Calculations on the reaction Si-N + HF → Si-F + H-N of one molecule with one Si-N bond in silicon-rich amorphous SiN:H containing 13 at.% hydrogen (modeled as Si₅₂N₅₆H₁₆) (one Si–N bond (1.78 Å) chosen for a low-lying TS, with 3 N and 1 Si around the attacked Si and 3 Si around the leaving N, whose other bonds lie at 103° and 113° to it) with transition-state theory on r2SCAN+rVV10 (remark: not checked against measurements; the glass is a bond-switching model; the attacked bond doesn't fully break; no tunnelling or back reaction) yield a decadic logarithm of the kinetic prefactor in s⁻¹ with the zero-point vibrational term at 900 °C of 12.5.
Calculations on the Ni + Pb system (two neutral atoms in free space) (b = 0 trajectory on the lowest electronic state found, as a function of relative translational energy) with scalar-relativistic PBE0 (remark: not checked against measurements; lacks spin-orbit coupling, which matters here) yield a minimum internuclear distance at a collision energy of 1 eV of 1.905 Å, a minimum internuclear distance at a collision energy of 3 eV of 1.806 Å, a minimum internuclear distance at a collision energy of 10 eV of 1.626 Å, a minimum internuclear distance at a collision energy of 30 eV of 1.406 Å, a minimum internuclear distance at a collision energy of 100 eV of 1.143 Å and a minimum internuclear distance at a collision energy of 300 eV of 0.902 Å.
With ωB97M-V/SMD//B3LYP-D4 with no outer waters, we obtain for the uncharged aqueous species [NbOCl₂(OH)(H₂O)₂] (geometry: distorted octahedral, multiplicity: 1) a highest occupied orbital eigenvalue εH of -10.750 eV, a LUMO level (possibly a diffuse orbital) of -0.251 eV, a solvation energy ΔE_solv in implicit solvent of -122.1 kJ mol⁻¹ and a dipole magnitude of 12.23 D.
With r2SCAN+rVV10, we obtain for a vacuum-separated HfO₂ (1̄11) slab containing 6 cation layers and constructed from the monoclinic structure (space group P21/c) (clean surface) (remark: not checked against measurements; the k-mesh can miss a band edge) a mean electron affinity χ of the two faces, referenced to the bulk conduction band minimum of 2.73 eV.
With HSE06 on r2SCAN geometries, we obtain for an O atom (bonded to 1 In, 1 Ga and 1 Zn; 2.74 Å from the defect) at an O vacancy holding one H (charge -1; as H on metal; the missing O was bonded to 2 In and 1 Ga; nearest metals Ga at 2.0 Å, In at 2.6 Å, In at 2.9 Å, Ga at 2.9 Å and Zn at 3.3 Å) in underdense amorphous InGaZnO₄ of density 5.53 g/cm³ (remark: such values missed their lab check; a learned potential made the glass; metals trap two of the electrons, and in HSE06 such forms are almost never as stable as charge +1) a NQCC C_Q for ¹⁷O of -3.55 MHz.
With rev-vdW-DF2, we obtain for CH₂CHCHCH₂O* → CH₂CHCHCHO* + H* on Rh(111) a r(C···H) of the scissile bond in the transition structure of 1.59 Å, an imaginary frequency of the transition state (magnitude, rigid slab) of 674 cm-1, a Bader charge on the adsorbate in the transition state (net) of -0.40 e and a zero-point energy contribution to the forward activation barrier of -0.17 eV.
With scalar-relativistic r2SCAN, we obtain for an isolated pair of neutral In and Bi atoms (lowest electronic state found, the interaction energy over the bare nuclei's repulsion) (remark: not checked against measurements; lacks spin-orbit coupling, which matters here) a screening function at an interatomic distance of 2 Å of 0.000133, a screening function at an interatomic distance of 2.2 Å of 3.39e-05, a screening function at an interatomic distance of 2.4 Å of -2.81e-05 and a screening function at an interatomic distance of 2.6 Å of -5.72e-05.
With HISS, we obtain for interstitial H near the interfaces of ZrO₂ on an interfacial SiO₂ layer on Si(001) (1.0 Å into the Si from interface 1, the upper (001) face of Si against SiO2, bonded to 2 Si at charge +1, bonded to 1 Zr at charge -1) (remark: one site in one model; a metastable level in HSE06; a lower state of another sort isn't counted; the same calculation in HSE06 missed its lab check) an ε(+1/0) − E_VBM, Si of 1.35 eV.